Simulation summary

Task: estimate the r2SCAN+rVV10 result for the thallium mercury telluride Tl2Hg3Te4 (space group C2/c).
Answer: E_f -0.2 eV/atom

Task: estimate the r2SCANh result for calomel (mercurous chloride) (structure relaxed with r2SCAN+rVV10).
Answer: calculated band-gap energy 3.3 eV
In the lab, it shows a band gap of 3.5 eV.

Task: estimate the optB86b-vdW result for CeMoO4Cl (space group Pc).
Answer: total magnetic moment per atom 0.1 Bohr magnetons per atom

Q: What does r2SCAN0 give for half-Heusler HfCoSb?
A: The E_f is -0.6 eV/atom.